First-principles data

Q: What does HSE06 on r2SCAN geometries give for an O atom (bonded to 1 In, 1 Ga and 1 Zn; 3.27 Å from the defect) at an O vacancy (charge 0; the missing O was bonded to 2 In, 1 Ga and 1 Zn; nearest metals In at 1.8 Å, Zn at 1.9 Å, Ga at 2.2 Å, In at 2.7 Å and Zn at 3.2 Å) in glassy InGaZnO4 (remark: such values missed their lab check; a learned potential made the glass)?
A: The ¹⁷O quadrupolar coupling constant C_Q is 4.44 MHz.